Relaxed structures from a DFT study of Cu on In's site at the In core of the 90° Shockley partial in InP (F-43m)

They can include metastable forms and reference structures, such as a clean host or a free molecule. Learned potentials proposed many of the starting structures, and made any amorphous part.

The defect in the dipole's cell (CuIn287P288, charge +2), relaxed in r2SCAN:
576
Lattice="20.4103 -20.5032 0.021 22.9027 20.5032 -0.0398 0 0 16.707" pbc="T T T"
P 23.526 -14.095 0.009
In 18.705 -13.241 0.01
P 11.418 -10.685 0.021
P 18.677 -10.68 0.006
P 28.304 -7.25 0.002
In 16.326 -6.404 0.001
In 23.543 -6.396 -0.001
In 30.705 -6.415 0.021
In 9.01 -6.331 0.009
P 30.784 -3.851 0.005
P 37.707 -3.921 -0.002
P 16.45 -3.844 0
P 8.988 -3.742 0.002
In 18.897 -2.999 -0.004
P 3.565 -0.459 0.031
P 19.235 -0.451 0.021
In 21.67 0.436 -0.009
In 8.584 0.55 0.046
P 36.889 2.932 -0.008
P 22.021 2.981 -0.011
In 24.449 3.863 -0.015
P 17.379 6.38 -0.003
P 24.581 6.419 -0.008
P 31.876 6.351 0.037
In 19.781 7.245 -0.01
In 34.304 7.234 -0.008
In 27.007 7.268 -0.002
P 12.659 9.828 -0.015
P 19.824 9.804 0
P 27.062 9.835 -0.008
In 15.055 10.65 0.03
In 22.222 10.676 -0.012
In 29.485 10.697 0.006
P 22.188 13.238 -0.018
P 29.489 13.274 -0.017
In 17.405 14.035 -0.006
In 24.593 14.091 -0.025
In 19.655 17.496 -0.033
In 31.857 3.772 0.109
P 15.016 13.194 0.086
In 33.191 -3.079 0.287
P 33.942 -0.609 0.9
P 36.016 -0.626 1.741
Cu 11.405 0.745 1.867
P 12.719 -3.745 2.019
P 30.037 -0.492 2
P 15.474 -0.41 2.029
In 25.336 0.446 1.988
In 40.88 0.445 2.04
P 11.387 2.98 2.019
In 6.801 3.905 2.036
In 23.248 17.507 2.045
P 22.889 20.058 2.046
P 17.647 -17.511 2.089
In 20.055 -16.649 2.095
P 19.923 -14.097 2.094
P 27.106 -14.058 2.085
In 15.031 -13.279 2.099
In 22.324 -13.238 2.093
P 15.037 -10.699 2.097
P 22.29 -10.683 2.089
P 29.453 -10.656 2.088
In 31.864 -9.874 2.087
In 10.211 -9.792 2.111
In 17.462 -9.832 2.096
In 24.687 -9.815 2.09
P 17.514 -7.264 2.098
P 24.721 -7.263 2.084
P 31.849 -7.341 2.091
P 10.232 -7.203 2.101
In 19.941 -6.411 2.089
In 27.119 -6.411 2.084
In 12.665 -6.326 2.064
P 27.222 -3.855 2.072
P 5.255 -3.827 2.096
P 20.08 -3.85 2.09
In 36.523 -3.138 2.101
In 7.693 -2.993 2.109
In 15.205 -2.967 2.061
In 22.505 -2.975 2.074
In 29.619 -3.033 2.09
P 7.321 -0.424 2.062
P 22.882 -0.43 2.053
In 4.804 0.438 2.055
In 17.974 0.421 2.061
P 4.444 2.981 2.073
P 18.402 2.956 2.07
P 25.673 2.99 2.057
In 35.547 3.71 2.079
In 20.822 3.835 2.068
In 28.137 3.819 2.068
In 13.707 3.936 2.066
P 35.508 6.306 2.068
P 20.964 6.392 2.079
P 28.226 6.386 2.078
P 13.82 6.468 2.076
In 30.664 7.225 2.128
In 9.079 7.313 2.053
In 16.226 7.259 2.088
In 23.373 7.268 2.077
P 16.243 9.804 2.111
P 23.427 9.829 2.078
P 30.699 9.808 2.094
In 18.635 10.66 2.089
In 25.84 10.686 2.076
P 18.594 13.213 2.091
P 25.822 13.252 2.067
In 20.981 14.084 2.073
In 28.24 14.107 2.069
P 20.859 16.642 2.055
In 34.232 -6.526 2.222
P 33.029 2.882 2.248
P 34.171 -3.99 2.411
In 32.345 0.415 2.643
P 11.785 -0.299 3.871
In 28.808 0.428 4.031
In 37.104 0.425 3.991
In 11.545 -2.856 4.133
P 26.415 -0.435 4.119
P 39.594 -0.438 4.057
In 1.199 0.432 4.145
In 21.657 0.433 4.135
In 14.351 0.461 4.145
P 14.848 2.989 4.135
P 22.022 2.977 4.146
P 36.862 2.967 4.147
In 24.454 3.846 4.142
In 39.303 3.832 4.13
In 10.372 3.969 4.08
P 24.471 16.651 4.137
In 19.656 17.525 4.131
P 21.262 -17.524 4.178
In 23.652 -16.654 4.18
P 16.283 -14.113 4.181
P 23.52 -14.105 4.181
In 18.702 -13.252 4.18
In 25.904 -13.235 4.178
P 11.419 -10.697 4.193
P 18.68 -10.692 4.177
P 25.859 -10.689 4.178
In 13.835 -9.794 4.179
In 21.092 -9.833 4.177
In 28.251 -9.848 4.176
P 21.14 -7.275 4.171
P 28.249 -7.312 4.176
P 13.865 -7.208 4.166
In 30.663 -6.579 4.186
In 16.308 -6.37 4.176
In 23.543 -6.403 4.169
In 9.02 -6.314 4.193
P 30.64 -4.058 4.163
P 37.719 -3.899 4.201
P 16.405 -3.797 4.177
P 23.677 -3.847 4.159
P 9.038 -3.709 4.191
In 3.974 -3.003 4.176
In 18.87 -2.976 4.165
In 26.081 -2.982 4.156
P 3.638 -0.445 4.151
P 19.18 -0.425 4.157
In 7.997 0.656 4.201
P 29.338 2.946 4.177
P 7.96 3.144 4.184
In 17.262 3.831 4.164
P 31.871 6.343 4.24
P 17.382 6.388 4.178
P 24.585 6.408 4.157
P 10.256 6.497 4.152
In 19.784 7.247 4.17
In 34.306 7.218 4.163
In 12.654 7.315 4.163
In 27.01 7.264 4.161
P 12.644 9.847 4.173
P 19.825 9.804 4.174
P 27.065 9.834 4.162
In 15.057 10.626 4.207
In 22.222 10.675 4.167
In 29.488 10.7 4.174
P 22.187 13.236 4.16
P 29.497 13.283 4.158
In 17.405 14.049 4.184
In 24.591 14.09 4.153
In 31.84 3.764 4.33
P 15.035 13.163 4.261
In 32.927 -3.115 4.489
P 32.243 -0.627 5.127
P 30.16 -0.623 5.944
P 36.138 -0.499 6.137
In 40.858 0.431 6.144
In 11.318 0.635 6.136
P 17.528 -7.258 6.248
P 20.089 -3.846 6.238
In 29.58 -3.117 6.236
In 22.511 -2.974 6.244
P 22.87 -0.429 6.214
In 25.295 0.46 6.222
P 18.439 2.971 6.245
P 25.651 3.001 6.239
P 11.432 3.134 6.249
In 20.854 3.839 6.239
In 28.1 3.847 6.235
P 13.831 6.466 6.247
In 9.069 7.311 6.243
In 23.387 7.265 6.247
P 25.811 13.241 6.242
In 20.987 14.098 6.245
In 28.226 14.089 6.243
P 20.859 16.658 6.223
In 23.249 17.52 6.224
P 22.906 20.073 6.186
P 17.625 -17.522 6.259
In 20.041 -16.664 6.264
P 19.913 -14.109 6.27
P 27.094 -14.051 6.28
In 15.076 -13.238 6.271
In 22.316 -13.249 6.271
P 15.057 -10.671 6.261
P 22.282 -10.692 6.268
P 29.453 -10.654 6.268
In 31.859 -9.856 6.289
In 10.214 -9.801 6.283
In 17.48 -9.82 6.262
In 24.677 -9.823 6.263
P 24.707 -7.271 6.262
P 31.85 -7.319 6.298
P 10.23 -7.211 6.282
In 19.951 -6.405 6.254
In 27.106 -6.434 6.265
In 12.664 -6.324 6.262
P 27.184 -3.883 6.258
P 5.224 -3.847 6.268
P 12.716 -3.727 6.26
In 7.65 -3.005 6.257
In 36.519 -3.047 6.274
In 15.214 -2.913 6.284
P 7.186 -0.446 6.299
P 15.482 -0.353 6.316
In 4.731 0.437 6.269
In 17.987 0.437 6.261
P 4.416 2.982 6.256
In 35.644 3.835 6.278
In 6.766 3.916 6.3
In 13.853 3.931 6.26
P 20.98 6.398 6.253
P 28.214 6.406 6.257
P 35.559 6.394 6.253
In 30.65 7.247 6.304
In 16.237 7.273 6.272
P 16.247 9.815 6.296
P 23.43 9.826 6.253
P 30.694 9.822 6.269
In 18.643 10.66 6.263
In 25.842 10.676 6.251
P 18.606 13.21 6.263
In 34.244 -6.517 6.365
P 33.218 2.938 6.429
P 34.199 -3.975 6.482
In 33.85 0.463 6.817
P 10.546 -0.51 8.22
P 26.591 -0.418 8.244
In 29.092 0.439 8.184
In 37.384 0.401 8.169
P 21.135 -7.261 8.349
P 13.892 -7.242 8.326
In 16.33 -6.402 8.337
In 23.542 -6.391 8.349
P 16.468 -3.842 8.316
P 23.681 -3.829 8.338
In 11.303 -3.003 8.297
In 18.914 -2.984 8.331
In 26.087 -2.949 8.337
P 19.288 -0.443 8.283
P 39.784 -0.449 8.282
In 1.181 0.428 8.338
In 21.707 0.442 8.298
P 36.893 2.931 8.345
P 22.04 2.988 8.329
P 29.368 2.978 8.305
In 39.311 3.843 8.326
In 17.379 3.916 8.349
In 24.462 3.863 8.331
P 24.583 6.418 8.341
P 10.257 6.496 8.329
In 34.303 7.232 8.346
In 12.664 7.292 8.343
In 19.831 7.292 8.346
In 27.007 7.258 8.349
P 12.654 9.825 8.344
P 27.048 9.82 8.345
In 22.241 10.698 8.342
P 29.443 13.232 8.341
P 22.196 13.257 8.337
In 17.406 14.037 8.348
In 24.601 14.104 8.333
P 24.48 16.664 8.315
In 19.661 17.498 8.321
P 21.245 -17.527 8.355
In 23.632 -16.654 8.367
P 16.29 -14.102 8.363
P 23.521 -14.099 8.359
In 18.708 -13.244 8.362
In 25.896 -13.192 8.359
P 11.418 -10.687 8.377
P 18.679 -10.682 8.355
P 25.877 -10.646 8.353
In 13.842 -9.817 8.352
In 21.091 -9.823 8.355
In 28.275 -9.793 8.35
P 28.303 -7.243 8.354
In 8.956 -6.408 8.374
In 30.705 -6.413 8.374
P 37.712 -3.919 8.352
P 8.868 -3.843 8.378
P 30.784 -3.849 8.359
In 3.988 -2.992 8.368
P 3.64 -0.437 8.392
P 7.948 3.025 8.361
P 15.002 3.116 8.35
In 10.295 3.97 8.364
P 31.874 6.35 8.39
P 17.438 6.456 8.357
P 19.845 9.841 8.354
In 15.052 10.65 8.386
In 29.469 10.665 8.36
P 15.017 13.195 8.441
In 8.205 0.483 8.459
In 14.51 0.61 8.527
In 31.854 3.771 8.462
In 33.192 -3.08 8.64
P 33.942 -0.609 9.255
In 12.067 0.624 9.909
P 36.018 -0.624 10.093
P 12.771 -3.754 10.31
In 25.341 0.451 10.336
P 17.652 -17.512 10.444
P 19.925 -14.099 10.448
P 27.087 -14.046 10.436
P 15.04 -10.701 10.445
P 22.289 -10.683 10.442
P 29.447 -10.641 10.437
In 31.86 -9.869 10.444
In 17.465 -9.833 10.443
In 24.684 -9.811 10.444
P 17.517 -7.263 10.438
P 24.717 -7.256 10.437
P 31.849 -7.336 10.445
In 19.941 -6.404 10.437
In 27.115 -6.403 10.436
In 12.682 -6.338 10.395
P 20.085 -3.84 10.431
P 27.216 -3.846 10.425
In 22.51 -2.964 10.424
In 29.616 -3.029 10.442
In 15.289 -2.946 10.398
P 15.892 -0.451 10.408
P 30.027 -0.487 10.353
P 22.888 -0.418 10.392
In 18.262 0.43 10.428
In 40.907 0.446 10.392
P 4.401 2.974 10.433
P 18.497 2.985 10.431
P 25.677 2.995 10.412
P 11.433 3.064 10.413
In 35.548 3.709 10.431
In 28.139 3.82 10.423
In 6.746 3.917 10.426
In 20.89 3.86 10.43
In 13.796 3.972 10.409
P 35.509 6.306 10.422
P 20.999 6.415 10.434
P 28.228 6.388 10.433
P 13.845 6.499 10.44
In 9.055 7.33 10.404
In 16.252 7.286 10.446
In 23.4 7.283 10.434
P 23.438 9.842 10.433
P 30.702 9.808 10.449
In 18.646 10.676 10.445
In 25.849 10.694 10.434
P 18.601 13.227 10.446
P 25.822 13.258 10.425
In 20.989 14.095 10.43
In 28.237 14.113 10.433
P 20.866 16.652 10.411
In 23.255 17.516 10.407
P 22.927 20.069 10.401
In 20.061 -16.652 10.452
In 15.033 -13.281 10.451
In 22.327 -13.24 10.451
In 10.214 -9.79 10.471
P 10.239 -7.201 10.458
P 5.245 -3.825 10.464
In 36.524 -3.137 10.455
In 7.664 -2.937 10.5
In 4.823 0.436 10.505
In 30.666 7.225 10.484
P 16.253 9.827 10.468
In 34.233 -6.524 10.576
P 7.277 -0.389 10.64
P 33.027 2.883 10.601
P 34.173 -3.988 10.765
In 32.339 0.416 10.994
P 12.354 -0.445 12.228
In 37.108 0.427 12.341
P 39.599 -0.434 12.401
In 28.8 0.43 12.389
P 21.256 -17.523 12.545
P 16.284 -14.109 12.535
P 23.519 -14.106 12.541
In 18.704 -13.249 12.534
In 25.902 -13.231 12.54
P 18.679 -10.688 12.531
P 25.856 -10.684 12.532
In 13.838 -9.796 12.527
In 21.091 -9.828 12.53
In 28.246 -9.839 12.528
P 21.134 -7.268 12.525
P 28.246 -7.304 12.527
P 13.872 -7.213 12.509
In 30.661 -6.574 12.539
In 16.317 -6.387 12.526
In 23.54 -6.397 12.525
In 9.04 -6.263 12.545
P 30.638 -4.054 12.515
P 16.439 -3.821 12.522
P 23.67 -3.838 12.516
In 3.976 -2.99 12.548
In 18.898 -2.975 12.521
In 26.077 -2.976 12.513
In 11.649 -2.911 12.454
P 26.403 -0.428 12.481
In 1.209 0.434 12.531
In 14.74 0.397 12.493
In 21.746 0.438 12.525
P 29.336 2.948 12.535
P 14.918 2.973 12.47
P 22.051 2.988 12.523
P 36.864 2.968 12.5
P 7.894 3.083 12.506
In 17.302 3.844 12.503
In 39.306 3.834 12.483
In 24.476 3.857 12.509
In 10.25 3.994 12.482
P 17.407 6.399 12.528
P 24.599 6.419 12.518
P 10.254 6.523 12.481
In 34.306 7.219 12.517
In 12.653 7.325 12.518
In 19.803 7.258 12.52
In 27.022 7.275 12.519
P 19.834 9.813 12.528
P 27.076 9.846 12.518
P 12.645 9.857 12.527
In 22.23 10.683 12.522
In 29.5 10.718 12.528
P 22.192 13.242 12.517
P 29.519 13.303 12.512
In 17.406 14.053 12.54
In 24.595 14.096 12.513
P 24.473 16.656 12.499
In 19.657 17.528 12.487
In 23.649 -16.658 12.554
P 11.422 -10.696 12.55
P 37.72 -3.895 12.556
P 9.084 -3.65 12.55
P 3.642 -0.436 12.583
P 19.306 -0.435 12.576
P 31.871 6.344 12.597
In 15.058 10.632 12.564
P 15.036 13.169 12.617
In 31.838 3.764 12.685
In 32.925 -3.112 12.842
In 8.445 0.579 12.763
P 32.239 -0.625 13.478
In 10.953 0.638 14.036
P 30.157 -0.623 14.298
P 36.136 -0.498 14.485
In 40.842 0.434 14.498
P 11.408 3.11 14.541
In 13.789 3.91 14.532
P 22.879 20.069 14.544
P 17.621 -17.518 14.617
In 20.038 -16.659 14.626
P 19.912 -14.104 14.627
P 27.099 -14.052 14.636
In 15.075 -13.233 14.625
In 22.317 -13.246 14.627
P 15.055 -10.665 14.618
P 22.281 -10.689 14.622
P 29.452 -10.643 14.616
In 10.216 -9.788 14.636
In 17.48 -9.819 14.619
In 24.677 -9.823 14.621
In 31.859 -9.849 14.641
P 17.524 -7.257 14.613
P 24.705 -7.27 14.616
P 10.242 -7.197 14.627
In 19.948 -6.406 14.615
In 27.105 -6.435 14.621
In 12.681 -6.337 14.617
P 27.182 -3.883 14.612
P 5.259 -3.833 14.619
P 12.758 -3.758 14.616
P 20.087 -3.847 14.61
In 29.578 -3.117 14.59
In 15.241 -2.965 14.624
In 22.511 -2.975 14.61
In 36.518 -3.044 14.627
In 7.676 -2.926 14.632
P 22.884 -0.43 14.628
In 25.306 0.461 14.603
P 4.428 2.982 14.626
P 18.429 2.969 14.609
P 25.657 3.003 14.609
In 20.847 3.84 14.605
In 35.644 3.835 14.631
In 6.787 3.908 14.608
In 28.104 3.851 14.597
P 20.978 6.397 14.611
P 28.218 6.411 14.616
P 35.56 6.395 14.607
P 13.834 6.451 14.585
In 9.068 7.323 14.579
In 16.233 7.263 14.615
In 23.386 7.267 14.605
P 16.247 9.807 14.649
P 23.434 9.828 14.608
P 30.699 9.831 14.624
In 18.641 10.654 14.616
In 25.848 10.684 14.606
P 18.604 13.205 14.618
P 25.827 13.248 14.597
In 20.984 14.094 14.601
In 28.244 14.107 14.596
P 20.854 16.654 14.579
In 23.243 17.518 14.581
P 31.849 -7.314 14.65
In 34.244 -6.513 14.719
P 15.59 -0.418 14.728
In 4.783 0.438 14.7
In 18.067 0.429 14.654
In 30.653 7.255 14.661
P 34.197 -3.971 14.835
P 7.206 -0.407 14.793
P 33.218 2.939 14.782
In 33.848 0.464 15.168
P 11.401 -0.249 16.54
In 29.1 0.438 16.543
In 37.376 0.401 16.521
P 39.771 -0.451 16.634
P 26.604 -0.425 16.613
P 21.253 -17.518 16.714
In 23.646 -16.648 16.718
P 16.287 -14.099 16.718
In 25.907 -13.199 16.712
P 25.881 -10.651 16.709
In 13.842 -9.811 16.713
In 21.09 -9.824 16.71
In 28.279 -9.801 16.707
P 21.135 -7.264 16.707
P 13.886 -7.236 16.701
P 23.683 -3.836 16.699
In 3.989 -3.002 16.706
In 26.089 -2.954 16.695
In 11.441 -2.831 16.654
In 1.132 0.433 16.698
In 14.191 0.535 16.694
P 8.007 3.045 16.68
P 14.815 3.024 16.676
P 29.373 2.977 16.662
In 17.249 3.822 16.69
In 39.304 3.846 16.68
In 10.349 4.001 16.674
P 10.267 6.523 16.664
In 12.673 7.297 16.678
P 24.478 16.652 16.666
